Calculated properties

Calculations on the point defect H_i in Lu2NiSb2 [P-4m2, No. 115] with r²SCAN yield a binding energy of a single interstitial H atom of -0.46 eV and a relaxation volume of one H interstitial of 0.4 Å3. With r²SCAN, we obtain for interstitial H in YScO3 [Pnma] a binding energy of a single interstitial H atom of -2.96 eV, a relaxation volume of one H interstitial of 2.8 Å3 and a change in total cell magnetisation on addition of one hydrogen atom of 1 Bohr magnetons.